layered hexagonal AlN doped with 25 cat% Y, held flat, stress-free, Al₃₆Y₁₂N₄₈ SQS supercell, one configuration; LDA (remark: not checked against measurements); total energy relative to the wurtzite structure 190.7 meV per formula unit
nonpolar layered hexagonal GaN with its layers held flat and zinc substituting for 2.08% of the cations and oxygen for 2.08% of the anions, stress-free, Ga₄₇ZnN₄₇O SQS supercell, one configuration; r2SCAN+rVV10 (remark: not checked against measurements); total energy relative to the wurtzite structure 476.6 meV per formula unit
(Zn, Mo) co-doped layered hexagonal AlN with 6.25% Zn and 2.08% Mo on the cation sites, layers held flat, stress-free, Al₄₄Zn₃MoN₄₈ SQS supercell, one configuration; LDA (remark: not checked against measurements); total energy relative to the wurtzite structure 170.5 meV per formula unit
zincblende AlN with 16.7% La cation substitution, stress-free, Al₄₀La₈N₄₈ SQS supercell, one configuration; PBEsol (remark: not checked against measurements); total energy relative to the wurtzite structure -43.6 meV per formula unit
GaN constrained to the flat-layered hexagonal structure with Sc (16.7% of total cations) segregated to every second cation layer along [0001], Ga₄₀Sc₈N₄₈ supercell, zero stress; r2SCAN (remark: not checked against measurements); total energy relative to the wurtzite structure 354.5 meV per formula unit
rs-Al₀.₇₅Sc₀.₂₅N with 8.33 cation% Gd, stress-free, Al₃₂Sc₁₂Gd₄N₄₈ SQS supercell, one configuration; PBEsol (remark: the same calculation in r2SCAN+rVV10 missed its lab check); total energy relative to the wurtzite structure 136.2 meV per formula unit
zinc blende GaN with Zn on 8.33% of the cation sites and Zr on 8.33% of the cation sites, stress-free, one quasi-random Ga40Zn4Zr4N48 cell; PBEsol (remark: not checked against measurements); total energy relative to the wurtzite structure 7.3 meV per formula unit
rs-GaN with 41.7 cation% In, stress-free, Ga₂₈In₂₀N₄₈ SQS supercell, one configuration; HSE06 on r2SCAN+rVV10 geometries (remark: the same calculation in r2SCAN+rVV10 missed its lab check); total energy relative to the wurtzite structure 748.3 meV per formula unit
layered hexagonal Al₀.₈₃Sc₀.₁₇N doped with 16.7 cat% In, held flat, stress-free, Al₃₂Sc₈In₈N₄₈ SQS supercell, one configuration; LDA (remark: not checked against measurements); total energy relative to the wurtzite structure 181.2 meV per formula unit
rs-GaN with 8.33 cation% Sc, stress-free, Ga₄₄Sc₄N₄₈ SQS supercell, one configuration; r2SCAN (remark: the same calculation in r2SCAN+rVV10 missed its lab check); total energy relative to the wurtzite structure 792.0 meV per formula unit
layered hexagonal GaN doped with 16.7 cat% Dy, held flat, stress-free, Ga₄₀Dy₈N₄₈ SQS supercell, one configuration; r2SCAN+rVV10 (remark: not checked against measurements); total energy relative to the wurtzite structure 366.3 meV per formula unit
Zn/Si co-doped rocksalt GaN with 16.7% Zn and 16.7% Si on the cation sites, stress-free, Ga₃₂Zn₈Si₈N₄₈ SQS supercell, one configuration; r2SCAN (remark: the same calculation in r2SCAN+rVV10 missed its lab check); total energy relative to the wurtzite structure 872.7 meV per formula unit
layered hexagonal Al₀.₆₇Sc₀.₃₃N doped with 50 cat% Ga, held flat, stress-free, Ga₂₄Sc₁₆Al₈N₄₈ SQS supercell, one configuration; HSE06 on r2SCAN+rVV10 geometries (remark: not checked against measurements); total energy relative to the wurtzite structure 188.8 meV per formula unit
Zr-doped zinc-blende AlN (12.5% of cation sites) with 4.17% compensating cation vacancies, stress-free, Al₄₀Zr₆N₄₈ SQS supercell, one configuration; PBEsol (remark: not checked against measurements); total energy relative to the wurtzite structure 83.2 meV per formula unit
zincblende Al₀.₇₅Sc₀.₂₅N with 12.5% Lu cation substitution, stress-free, Al₃₀Sc₁₂Lu₆N₄₈ SQS supercell, one configuration; r2SCAN (remark: not checked against measurements); total energy relative to the wurtzite structure 121.6 meV per formula unit
zincblende AlN containing compensating cation vacancies (4.17% of cation sites) and nitrogen vacancies (4.17% of nitrogen sites), Al₄₆N₄₆ supercell, zero stress; LDA (remark: not checked against measurements); total energy relative to the wurtzite structure 80.4 meV per formula unit